DFT results

Q: What does r²SCAN give for CaMg2Zn (P4/nmm)?
A: The unscreened plasma energy of free electrons is 5.31 eV, the least unscreened plasma energy over polarisations is 4.08 eV, the lowest plasmon is 10.65 eV, the plasmonic quality −ε1/ε2 at 633 nm is 1.6, the sunlight absorbed by an opaque piece is 21 % and the daylight through a 10 nm film is 33 %.

Q: What does r²SCAN give for LiOsO4 (P2/c)?
A: The unscreened plasma energy of free electrons is 2.03 eV, the least unscreened plasma energy over polarisations is 0.76 eV, the lowest plasmon is 1.73 eV, the width of clear window above plasmon is 0.78 eV, the sunlight absorbed by an opaque piece is 68 % and the daylight through a 10 nm film is 84 %.

Q: What does r²SCAN give for ZnGa3Al2 (P-1)?
A: The unscreened plasma energy of free electrons is 10.29 eV, the least unscreened plasma energy over polarisations is 9.59 eV, the lowest plasmon is 14.14 eV, the plasmonic quality −ε1/ε2 at 633 nm is 1.1, the sunlight absorbed by an opaque piece is 12 % and the daylight through a 10 nm film is 7 %.

Task: estimate the r²SCAN result for Ta5SnB2 (I4/mcm).
Answer: unscreened plasma energy of free electrons 3.21 eV, least unscreened plasma energy over polarisations 3.11 eV, lowest plasmon 21.01 eV, sunlight absorbed by an opaque piece 46 %, daylight through a 10 nm film 24 % and width of hyperbolic range 0.00 eV

Q: What does r²SCAN give for CuAg5 (P4/mmm)?
A: The unscreened plasma energy of free electrons is 8.90 eV, the least unscreened plasma energy over polarisations is 8.79 eV, the plasmonic quality −ε1/ε2 at 633 nm is 11, the sunlight absorbed by an opaque piece is 11 %, the daylight through a 10 nm film is 59 % and the width of hyperbolic range is 0.00 eV.

Task: estimate the r²SCAN result for Mg3RuPd2In3 (P-62m).
Answer: unscreened plasma energy of free electrons 4.07 eV, lowest plasmon 13.12 eV, plasmonic quality −ε1/ε2 at 633 nm 0.49, sunlight absorbed by an opaque piece 35 %, daylight through a 10 nm film 28 % and width of hyperbolic range 0.00 eV

Task: estimate the r²SCAN result for BaAg5Ga2 (Immm).
Answer: unscreened plasma energy of free electrons 5.08 eV, least unscreened plasma energy over polarisations 3.86 eV, lowest plasmon 7.89 eV, plasmonic quality −ε1/ε2 at 633 nm 1.0, sunlight absorbed by an opaque piece 28 % and daylight through a 10 nm film 36 %

Task: estimate the r²SCAN result for PdCu2Au3In3 (P-62m).
Answer: unscreened plasma energy of free electrons 6.61 eV, least unscreened plasma energy over polarisations 6.52 eV, lowest plasmon 10.79 eV, plasmonic quality −ε1/ε2 at 633 nm 1.5, sunlight absorbed by an opaque piece 24 % and daylight through a 10 nm film 33 %

Q: What does r²SCAN give for Mg5InGa6 (Immm)?
A: The unscreened plasma energy of free electrons is 8.68 eV, the least unscreened plasma energy over polarisations is 7.80 eV, the lowest plasmon is 12.98 eV, the plasmonic quality −ε1/ε2 at 633 nm is 1.2, the sunlight absorbed by an opaque piece is 15 % and the daylight through a 10 nm film is 13 %.

Task: estimate the r²SCAN+rVV10 result for Ba2AuAs3 (Fmmm).
Answer: unscreened plasma energy of free electrons 2.43 eV, least unscreened plasma energy over polarisations 1.44 eV, lowest plasmon 10.93 eV, sunlight absorbed by an opaque piece 59 %, daylight through a 10 nm film 31 % and width of hyperbolic range 0.00 eV

Q: What does r²SCAN+rVV10 give for Ca2RhP (R3m)?
A: The unscreened plasma energy of free electrons is 4.05 eV, the least unscreened plasma energy over polarisations is 1.09 eV, the lowest plasmon is 3.73 eV, the width of clear window above plasmon is 0.00 eV, the plasmonic quality −ε1/ε2 at 633 nm is 0.50 and the sunlight absorbed by an opaque piece is 43 %.

Task: estimate the r²SCAN+rVV10 result for Y3Te2Se (I4/mmm).
Answer: unscreened plasma energy of free electrons 4.37 eV, least unscreened plasma energy over polarisations 1.62 eV, lowest plasmon 2.29 eV, width of clear window above plasmon 0.00 eV, plasmonic quality −ε1/ε2 at 633 nm 0.94 and sunlight absorbed by an opaque piece 43 %

Q: What does r²SCAN give for Sc2Zn3Ga3 (Pmmm)?
A: The unscreened plasma energy of free electrons is 5.64 eV, the least unscreened plasma energy over polarisations is 5.56 eV, the lowest plasmon is 14.22 eV, the sunlight absorbed by an opaque piece is 37 %, the daylight through a 10 nm film is 14 % and the width of hyperbolic range is 0.00 eV.

Task: estimate the r²SCAN+rVV10 result for Y4BCl5 (C2/m).
Answer: unscreened plasma energy of free electrons 2.33 eV, least unscreened plasma energy over polarisations 0.97 eV, lowest plasmon 1.49 eV, interband onset 0.32 eV, width of clear window above plasmon 0.00 eV and sunlight absorbed by an opaque piece 71 %

Q: What does r²SCAN give for Mg4Ir2InGe (P-6m2)?
A: The unscreened plasma energy of free electrons is 4.80 eV, the least unscreened plasma energy over polarisations is 3.07 eV, the lowest plasmon is 14.20 eV, the plasmonic quality −ε1/ε2 at 633 nm is 0.22, the sunlight absorbed by an opaque piece is 45 % and the daylight through a 10 nm film is 36 %.

Task: estimate the r²SCAN result for Ca3Cu7Al2 (R-3m).
Answer: unscreened plasma energy of free electrons 3.96 eV, least unscreened plasma energy over polarisations 3.75 eV, lowest plasmon 12.13 eV, plasmonic quality −ε1/ε2 at 633 nm 1.0, sunlight absorbed by an opaque piece 26 % and daylight through a 10 nm film 38 %

Task: estimate the r²SCAN result for Ti2GaC (R-3m).
Answer: unscreened plasma energy of free electrons 4.02 eV, least unscreened plasma energy over polarisations 2.51 eV, lowest plasmon 16.75 eV, sunlight absorbed by an opaque piece 47 %, daylight through a 10 nm film 22 % and width of hyperbolic range 0.00 eV

Task: estimate the r²SCAN result for Sr2AgSi (P21/m).
Answer: unscreened plasma energy of free electrons 2.33 eV, least unscreened plasma energy over polarisations 1.54 eV, lowest plasmon 10.85 eV, plasmonic quality −ε1/ε2 at 633 nm 0.21, sunlight absorbed by an opaque piece 53 % and daylight through a 10 nm film 41 %

Task: estimate the r²SCAN result for Fe4Al3 (I4/mmm).
Answer: unscreened plasma energy of free electrons 3.24 eV, least unscreened plasma energy over polarisations 2.11 eV, lowest plasmon 18.50 eV, plasmonic quality −ε1/ε2 at 633 nm 0.23, sunlight absorbed by an opaque piece 40 % and daylight through a 10 nm film 25 %

Q: What does r²SCAN+rVV10 give for RbLuCuTe3 (Cmcm)?
A: The unscreened plasma energy of free electrons is 2.12 eV, the least unscreened plasma energy over polarisations is 0.58 eV, the lowest plasmon is 12.95 eV, the sunlight absorbed by an opaque piece is 71 %, the daylight through a 10 nm film is 84 % and the width of hyperbolic range is 0.61 eV.

Task: estimate the r²SCAN+rVV10 result for BaPtAgBi2 (P4/nmm).
Answer: unscreened plasma energy of free electrons 3.55 eV, least unscreened plasma energy over polarisations 2.52 eV, lowest plasmon 10.96 eV, sunlight absorbed by an opaque piece 48 %, daylight through a 10 nm film 33 % and width of hyperbolic range 0.00 eV

Q: What does r²SCAN give for Sc4CuC2S (P-6m2)?
A: The unscreened plasma energy of free electrons is 2.35 eV, the least unscreened plasma energy over polarisations is 1.02 eV, the lowest plasmon is 1.29 eV, the width of clear window above plasmon is 0.00 eV, the sunlight absorbed by an opaque piece is 57 % and the daylight through a 10 nm film is 24 %.

Q: What does r²SCAN give for FeNi (Pmma)?
A: The unscreened plasma energy of free electrons is 6.78 eV, the least unscreened plasma energy over polarisations is 6.34 eV, the lowest plasmon is 14.58 eV, the sunlight absorbed by an opaque piece is 36 %, the daylight through a 10 nm film is 15 % and the width of hyperbolic range is 0.00 eV.

Q: What does r²SCAN give for ZrNb2Ir (F-43m)?
A: The unscreened plasma energy of free electrons is 4.97 eV, the lowest plasmon is 14.13 eV, the plasmonic quality −ε1/ε2 at 633 nm is 0.14, the sunlight absorbed by an opaque piece is 33 %, the daylight through a 10 nm film is 13 % and the mean interband ε2 from 800 to 2500 nm is 65.

Task: estimate the r²SCAN result for Cu2Au6Ga (P42/mnm).
Answer: unscreened plasma energy of free electrons 6.64 eV, least unscreened plasma energy over polarisations 6.21 eV, plasmonic quality −ε1/ε2 at 633 nm 2.2, sunlight absorbed by an opaque piece 23 %, daylight through a 10 nm film 45 % and width of hyperbolic range 0.00 eV

Task: estimate the r²SCAN result for Hf4Zr3 (P63/m).
Answer: unscreened plasma energy of free electrons 3.63 eV, least unscreened plasma energy over polarisations 3.37 eV, lowest plasmon 16.63 eV, plasmonic quality −ε1/ε2 at 633 nm 0.01, sunlight absorbed by an opaque piece 40 % and daylight through a 10 nm film 16 %

Q: What does r²SCAN give for Zr3Ir2In3 (P-62m)?
A: The unscreened plasma energy of free electrons is 3.39 eV, the least unscreened plasma energy over polarisations is 2.21 eV, the lowest plasmon is 14.66 eV, the sunlight absorbed by an opaque piece is 41 %, the daylight through a 10 nm film is 18 % and the width of hyperbolic range is 0.04 eV.

Task: estimate the r²SCAN result for Rh2HfGa (P4/mmm).
Answer: unscreened plasma energy of free electrons 4.39 eV, least unscreened plasma energy over polarisations 2.82 eV, lowest plasmon 17.10 eV, sunlight absorbed by an opaque piece 50 %, daylight through a 10 nm film 23 % and width of hyperbolic range 0.00 eV

Task: estimate the r²SCAN result for Ti2CoIr2AuAl2 (P-4m2).
Answer: unscreened plasma energy of free electrons 3.47 eV, least unscreened plasma energy over polarisations 3.38 eV, lowest plasmon 18.51 eV, sunlight absorbed by an opaque piece 51 %, daylight through a 10 nm film 27 % and width of hyperbolic range 0.00 eV

Q: What does r²SCAN give for Mn3FeN (Pm-3m)?
A: The unscreened plasma energy of free electrons is 2.46 eV, the lowest plasmon is 12.23 eV, the sunlight absorbed by an opaque piece is 47 %, the daylight through a 10 nm film is 27 % and the mean interband ε2 from 800 to 2500 nm is 34.

Task: estimate the r²SCAN result for SrAgZn (C2/m).
Answer: unscreened plasma energy of free electrons 4.36 eV, least unscreened plasma energy over polarisations 3.24 eV, lowest plasmon 8.88 eV, plasmonic quality −ε1/ε2 at 633 nm 0.54, sunlight absorbed by an opaque piece 31 % and daylight through a 10 nm film 29 %

Q: What does r²SCAN+rVV10 give for La4AsTe3 (Cmmm)?
A: The unscreened plasma energy of free electrons is 3.21 eV, the least unscreened plasma energy over polarisations is 3.09 eV, the lowest plasmon is 10.44 eV, the sunlight absorbed by an opaque piece is 58 %, the daylight through a 10 nm film is 69 % and the width of hyperbolic range is 0.00 eV.